First-principles data

Compound, Symmetry, Case, Theory, Remark, Result
gaseous NiH(acac), -, name: (acetylacetonato)hydridonickel, G0W0@ωB97X-D3(BJ)//ωB97X-D3(BJ), not checked against measurements, "negative of the energy of occupied level 19 relative to vacuum, counted from the highest, degenerate levels grouped 13.4 eV; negative of the energy of occupied level 20 relative to vacuum, counted from the highest, degenerate levels grouped 14.0 eV; negative of the energy of occupied level 21 relative to vacuum, counted from the highest, degenerate levels grouped 14.0 eV; negative of the energy of occupied level 22 relative to vacuum, counted from the highest, degenerate levels grouped 14.3 eV; negative of the energy of occupied level 23 relative to vacuum, counted from the highest, degenerate levels grouped 14.4 eV; negative of the energy of occupied level 24 relative to vacuum, counted from the highest, degenerate levels grouped 14.5 eV"
otherwise clean AlN(10-10), -, "reaction C2H5* + H* → C2H6(g) (recombinative desorption) at two top atoms that face each other across a trough (Al-C2H5 and N-H), 1.23 nm² cell", r²SCAN+rVV10, the saddle covers only part of the step, zero-point correction to the activation barrier (from the start of the path) -0.10 eV
Pt, Fm-3m, "Sn migration by the vacancy mechanism, path: the lowest for long-range travel, on Pt's site, paired with a vacancy of Pt", RPBE, the same calculation in PBEsol missed its lab check, "ΔP_min, lowest principal value of the transition-state elastic dipole tensor less the orientational average of the ground-state one (P > 0 for expansion) -0.7 eV; middle eigenvalue of ΔP = P_saddle − ⟨P_ground state⟩, with ⟨ ⟩ the average over orientations (positive for lattice expansion) 3.2 eV; largest eigenvalue of ΔP_ij = P_ij(saddle) − ⟨P_ij(ground state)⟩ averaged over orientations (positive for lattice expansion) 9.9 eV"
"MoS₂ (2H polytype, P63/mmc) containing 7.7×10²⁰ Ge atoms per cm³ on 2.08% of its S lattice sites", -, "layered bulk crystal, periodic neutral dopants, pristine r2SCAN+rVV10 cell, no SOC", HSE06 on r²SCAN+rVV10 geometries, not checked against measurements, unfolded valence-band group velocity relative to the undoped host at the one-hole-per-dopant Fermi level 0.69; Bloch spectral weight retained by the unfolded valence band at the level corresponding to one hole per dopant 57 %; valence-band weight on Ge at the depth one hole per dopant would empty the band to 5.8 %; undoped valence-band weight on the to-be-substituted atom at E_F for a hole density equal to the dopant density 0.7 %
InAlP₂, "P4̄m2, no. 115", Rh dopant on an Al site, r²SCAN with HSE06 band edges, a lower state may be missing, "zero-phonon line for hole capture in charge state -1 1.19 eV; Franck–Condon relaxation energy on hole trapping by the -1 charge state 0.15 eV; average phonon energy for hole capture in charge state -1 36 meV; lower limit of the Huang-Rhys parameter for hole capture at q = -1 4.3; ΔE_b (classical, nonradiative hole capture, q = -1) 1.74 eV; FWHM at room temperature of the luminescence from hole capture by a centre of charge -1 0.23 eV"
outward B diffusion at Mo(100), -, "1.3 at./nm² of B, subsurface-to-surface migration between the most stable sites, starting depth up to 2.15 Å", rev-vdW-DF2 + harmonic transition-state theory, "not checked against measurements; a host atom moved far off its site; metastable, as a structure with a displaced host atom lies lower; the saddle leads to a state with a displaced host atom", log₁₀ rate constant (s⁻¹) at 200 °C 7.3; log₁₀ rate constant (s⁻¹) at 300 °C 8.4; log₁₀ rate constant (s⁻¹) at 400 °C 9.1
V_As near the interface of coherently strained In₀.₅Al₀.₅As on In₀.₅Ga₀.₅As(001), -, "d_int = 5.1 Å in In₀.₅Al₀.₅As (interface #1), 1NN shell: 2 Al, 2 In", HSE06 hybrid DFT, one site in one model; the defect moves or rebonds away from this site, "spin-only total magnetic moment of the supercell, charge state -3 0.00 μB; shortest interatomic distance across the vacant site, Al-In, for charge state q = -3 2.67 Å"
"PH₃/IrO₂(110), clean surface", -, "not dissociated, surface concentration 0.83E14 cm-2", r²SCAN+rVV10, "the thin slab distorts; at best metastable, as a reacted form is lower in r2SCAN+rVV10", adsorption-induced deformation energy of the surface 0.28 eV; E_def(adsorbate) 0.17 eV; adsorbate-surface interaction energy E_int at the adsorbed geometry -3.14 eV; nonlocal dispersion component of E_ads -0.25 eV; zero-point energy change upon adsorption (ΔZPE) 0.12 eV; largest harmonic wavenumber of the adsorbed species 2470 1/cm
In-Ga-O in the amorphous phase (In:Ga at. ratio 1:2), -, "O atom (bonded to 2 In and 1 Ga at 1.89 to 2.17 Å), pristine, quenched model 6", HSE06 on r²SCAN geometries, such values missed their lab check; a learned potential made the glass, C_Q (e²qQ/h) of ¹⁷O 5.41 MHz
Ru(0001) with no preadsorbed species, -, "band of the bend of SiH bonded to three Ru (2 modes per cell) at the reacting site before the step SiH2* → SiH* + H* (earlier: SiH4 dissociates at its bond to H, then the fragment gives H to the face), supercell cross-section 1.0 nm²", DFT (PBEsol), "not checked against measurements; one H had left the Si atom beforehand, which the equation doesn't show", IR intensity per cell from the dynamic dipole normal to the surface 0.0 km/mol
monoclinic ZrO₂, "P2₁/c, no. 14", "Cl dopant on an O site adjacent to a Sr dopant on a Zr site, charge -2, spin 1/2, on the O site with 3 Zr at a mean 2.09 Å, about C1 symmetry, nucleus: Zr with 6 O at 2.03 to 2.30 Å and 1 Cl at 2.49 Å, with the most spin", DD-PBE0 on HSE06 geometries, -, Voronoi spin population of the atom 0.388 electrons
clean bixbyite Y₂O₃(111) surface, -, "surface Y atom (bonded to 5 O, and to Br of the adsorbate; 0.9 Å below the adsorbate-free surface's top heavy atom; one of 3 alike) beside reacted HBr (split into Br (on Y) and H (on O)), adsorbed at a surface density of 0.52 × 10¹⁴ per cm²", r²SCAN ΔSCF on r²SCAN+rVV10 geometries, "its lab check passed, but had no case like this; other products may be lower; less sure for a transition metal in a compound", Y 3d5/2 binding energy shift relative to the substrate peak 0.29 eV; initial-state Y 3d5/2 chemical shift referenced to the substrate signal 0.22 eV; final-state component of the Y 3d5/2 CLS (referenced to the substrate line) 0.07 eV
interstitial H near the amorphous SiO₂/β-Ga₂O₃(2̄01) interface, -, "5.2 Å into the β-Ga2O3 from interface 1, bonded to 1 O at charge +1, bonded to 1 Ga at charge -1", HSE06 hybrid DFT, "one site in one model; the H stays a proton, with its electrons on the stack's own atoms; its depth differs with its charge; this method missed its lab check", effective U for charge state 0 -1.82 eV
gaseous Ni(C2H5)Cl2I, -, -, ωB97M-V//ωB97X-D3(BJ), "spin-contaminated; a ground state's spin is unsure; a species has a lower, rearranged form", ground-state spin degeneracy 2S+1 3
Ni₃Si, "Pm3̄m, no. 221", Ag dopant on a Si site, r2SCAN meta-GGA, not checked against measurements, dissolution energy of Ag with elemental bulk Ag and Si as reference states 3.42 eV
a-In–Ga–Zn–O with cation ratio In:Ga:Zn = 2:3:1, -, "Zn atom (bonded to 4 O; 3.32 Å from the defect) at an O vacancy (charge +2; the missing O was bonded to 3 In; nearest metals In at 2.2 Å, In at 2.4 Å, In at 2.7 Å, Ga at 2.8 Å and Zn at 3.3 Å)", LAK on r²SCAN geometries, "such values missed their lab check; a learned potential made the glass; the sign means little, as η is near 1", ⁶⁷Zn NQCC (C_Q) 23.6 MHz
In-Zn-O in the amorphous phase (In:Zn at. ratio 5:1), -, "O atom (bonded to 3 In and 1 Zn at 2.05 to 2.23 Å) (the higher in coupling of 2 such), pristine, quenched model 7", r2SCAN meta-GGA, such values missed their lab check; a learned potential made the glass, C_Q (e²qQ/h) of ¹⁷O -1.78 MHz; EFG tensor asymmetry 0.81
h-BN, "P6₃/mmc, no. 194", "B-on-N antisite adjacent to a N vacancy defect, at the measured lattice, charge 0, spin 1/2, about Cs symmetry, nucleus: B with 1 N at 1.49 Å and 1 B at 1.63 Å, 1.63 Å from the atom with the most spin", HSE06 hybrid DFT, -, Voronoi spin population of the atom 0.227 electrons; atomic s spin population ρ_s (PAW sphere) 0.007 electrons; N_p↑ − N_p↓ in the atom's PAW sphere 0.092 electrons
a-In–Ga–Zn–O with cation ratio In:Ga:Zn = 1:3:6, -, "O atom (neighbours Ga at 1.82 Å (which has 4 O), Zn at 2.00 Å (5 O), Zn at 2.01 Å (4 O), Zn at 2.41 Å (5 O)), pristine structure from quench run 8, 1 eV line broadening, absolute energy scale set by the measured peak of ZnO", LAK with a full core hole on r²SCAN geometries, such values missed their lab check; a learned potential made the glass, O K-edge absorption threshold (taken at a cross-section of 0.25 Mb) 532.06 eV; centre of gravity of the oxygen K-edge X-ray absorption spectrum over 528–548 eV 538.66 eV; O K-edge XAS peak position (1st of 4 peaks) 534.2 eV; energy position of oxygen K-edge XANES peak 2 of 4 537.5 eV; O K-edge XAS peak energy E_peak (3rd of 4) 543.1 eV; photon energy of the 4th of 4 absorption maxima at the oxygen K edge 545.9 eV
SiH3 adsorbed on bare monoclinic HfO2(-111), -, "coverage 0.76 per nm², intact", r²SCAN+rVV10, -, length of the shortest adsorbate-to-surface Si-O bond 1.65 Å; largest Si-H bond length change upon adsorption 0.009 Å
reaction Ni(Me-amd)2* → Ni(Me-amd)* + Me-amd* on Ni/Si-terminated NiSi(111) precovered with 2.6 Si per nm², -, "1.54 nm² cell, Me-amd: N,N'-dimethylacetamidinate", rev-vdW-DF2, -, "length of the breaking Ni-N bond in the transition state 2.59 Å; magnitude of the imaginary vibrational wavenumber at the saddle point, slab kept rigid 45 1/cm; net Bader charge of the adsorbate at the transition state -1.50 e"
m-phase HfO₂(010) film between TiN(001) contacts with 7.5 added oxygen atoms per square nanometer, -, N atom (bonded to 6 Ti at 2.08 to 2.25 Å; 2.8 Å from the defect's centre; 4.4 Å into the electrode from the electrode's other outer plane) at an N vacancy (4.4 Å into the electrode from the electrode's outer plane) in a stack, LAK ΔSCF on r²SCAN geometries, atoms' shifts narrowly missed their lab check; one small model of the interface, N 1s core-level shift relative to the same atom in the defect-free structure -0.06 eV
Ru substituting for Sc at the coincidence interface of Al3Sc(111) with Ru(0001), -, "one solute per 0.87 nm² of interface, lattice-matched at 3:13 surface cells with a 16.1° twist, mismatch strain of 2.7% and 2.7% taken up by Ru", RPBE, "the same calculation in r2SCAN missed its lab check; an idealized interface, with no sites tried inside the Ru; the conductor would break within itself first", "ΔW_sep per solute atom (Rice-Wang), solute on the Ru fracture surface, negative for embrittlement 3.29 eV"
gas-phase protonolysis TS for SiCl(CH₃)₃ + CH₃CH₂OH → Si(CH₃)₃(OCH₂CH₃) + HCl, -, along the singlet reaction coordinate, ωB97X-D3(BJ), -, imaginary frequency magnitude 153 1/cm; Hirshfeld charge of the first reactant fragment -0.21 e